DFT-r2SCAN gives a neutral gallium-on-antimony antisite (next to 1 Al and 3 Ga) in ordered Ga$_{0.625}$Al$_{0.375}$As$_{0.75}$Sb$_{0.25}$ (space group #6) (32-atom supercell) a calculated largest energy gap near the Fermi level of 0.385 eV and a calculated energy gap between occupied and unoccupied states of 0.000 eV. PBEsol+DMFT predicts that Fe$_5$B$_2$Si (space group #140) has a maximum long-time d-shell magnetic moment in the paramagnetic phase of 1.149 μB and a maximum short-time (τ = 0) d-shell moment of 2.031 μB. SG4 predicts that Ta$_6$SnAu (space group #200) has a V/N of 17.8 Å³ per atom. DFT-PBEsol predicts that ordered ZrFe$_4$Si$_{0.5}$Ge$_{1.5}$ (space group #38) has a ΔE$_{mix}$ vs. P42/mnm ZrFe$_4$Si$_2$ and P42/mnm ZrFe$_4$Ge$_2$ of 0.164 meV per atom, a Poisson's ratio (Voigt–Reuss–Hill average) of 0.297, a v$_L$ (polycrystal) of 6.379 km/s, a shear sound speed (polycrystalline) of 3.425 km/s and a Debye temperature Θ$_D$ from the average sound velocity of 487.2 K.